Computed values

| Crystal | Symmetry | Case | Theory | Remark | Result |
|---|---|---|---|---|---|
| GaSb | F-43m, #216 | (111) coherent twin boundary, rotation twin, in-plane biaxial strain of −2% | r2SCAN | not checked against measurements | fault energy per unit area 16.6 mJ/m² |
| Cd | P63/mmc, #194 | (10-12) coherent twin boundary, after a lateral shift from the ideal structure | RPBE on r2SCAN geometries | not checked against measurements | fault energy per unit area 15.9 mJ/m² |
| ZnSe | F-43m | antiphase boundary on (112), after sliding sideways from the ideal structure, mean of two inequivalent boundaries | r2SCAN | not checked against measurements; the two boundaries charge each other, so it depends on their spacing | fault energy per unit area 1882 mJ/m² |
| CdS | P63mc, #186 | four-layer cubic inclusion on (0001), two-interface total | LDA on r2SCAN geometries | not checked against measurements | fault energy per unit area 9.3 mJ/m² |
| ZnS | F-43m, #216 | (111) coherent twin boundary, rotation twin, hole density of 2×10²⁰ /cm³ in the valence band | LDA on r2SCAN geometries | not checked against measurements | fault energy per unit area 7.8 mJ/m² |
| intrinsic stacking fault on (111) in a random diamond-cubic Si0.833Ge0.167 alloy | - | before any segregation | HSE06 on r2SCAN geometries | the same calculation in r2SCAN missed its lab check | stacking fault energy 53.0 mJ/m² |
| GaP | P63mc, #186 | T2 (I3) stacking fault on (0001) | HSE06 on r2SCAN geometries | not checked against measurements | fault energy per unit area -46.6 mJ/m² |
| ZnTe | F-43m, #216 | laterally shifted antiphase boundary on (110), after a lateral shift from the ideal structure | r2SCAN | not checked against measurements | fault energy per unit area 367 mJ/m² |
| AlNi | Pm-3m, #221 | (110) antiphase boundary, nominal translation 1/2[1-11], laterally offset from the ideal structure, under 3% out-of-plane compression, accounting for work against that fixed stress | r2SCAN | this method missed its lab check | fault energy per unit area 640 mJ/m² |
| Ge | Fd-3m | intrinsic stacking fault on (111), under 2% compressive biaxial strain in the plane | LDA on r2SCAN geometries | not checked against measurements | fault energy per unit area 53.5 mJ/m² |
| InSb | F-43m | coherent twin boundary on (111), a rotation twin, under 3% tensile strain along the plane's normal, counting the work against that constant stress | PBEsol on r2SCAN geometries | not checked against measurements | fault energy per unit area 15.0 mJ/m² |
| Ru | P63/mmc, #194 | (0001) extrinsic stacking fault | r2SCAN | not checked against measurements | fault energy per unit area 1028 mJ/m²; unrelaxed fault energy 1139 mJ/m² |
| InAs | F-43m, #216 | (111) intrinsic stacking fault, 2% in-plane biaxial tension (strain) | r2SCAN | not checked against measurements | fault energy per unit area 36.8 mJ/m² |
| (111) ISF in fcc Al0.833Ag0.167 solid solution with random site occupancy | - | before any segregation | RPBE on r2SCAN geometries | the same calculation in r2SCAN missed its lab check | stacking fault energy 150 mJ/m² |
| Cu3Au | Pm-3m | antiphase boundary on (001), with a shift of 1/2[110] | RPBE on r2SCAN geometries | the same calculation in r2SCAN missed its lab check | fault energy per unit area 16.0 mJ/m² |
| AlN | P63mc, #186 | inversion boundary (IDB* model) with (10-10) boundary plane, compressed by 3% perpendicular to the plane, with the work term for that constant stress included | HSE06 on r2SCAN geometries | not checked against measurements | fault energy per unit area 275 mJ/m² |